DFT-r2SCAN run on GaTi4Zn5 [C2/m, monoclinic] finished: elastic constant C46 = 10.1 GPa